Simulation summary

Intact adsorbed YCp3 on (101) face of alpha-cristobalite SiO2 carrying 4.9 hydroxyls per square nanometre as single silanols (coverage 0.61 × 10¹⁴ cm⁻²) was studied in r²SCAN on r²SCAN+rVV10 geometries, where its shift of the vacuum level by the adsorbate (relative to the adsorbate-free surface) equals 0.01 eV.
The adsorbed product of the step O-H* + O-HfBr3* → (O)2HfBr2* + HBr (earlier: HfBr4 binds at O-H and loses Br as HBr) on (-111)-oriented monoclinic HfO2 after surface hydroxylation (2.3 × 10¹⁴ terminal and 2.3 × 10¹⁴ bridging OH groups/cm²) (coverage 0.76 × 10¹⁴ cm⁻²) was studied in r²SCAN on r²SCAN+rVV10 geometries (remark: the product may have lower forms), where its shift of the vacuum level by the adsorbate (relative to the adsorbate-free surface) equals 0.88 eV.